First-principles data

We ran DFT-HSE06 on La2GeTiO6 (space group R-3) and found that its calculated minimum direct energy gap is 2.367 eV.
When TaRh2 (space group Cmcm, no. 63) ((010)-plane biaxial strain: -3.6%) is calculated with optB88-vdW, the calculated energy gap is 0.0 eV.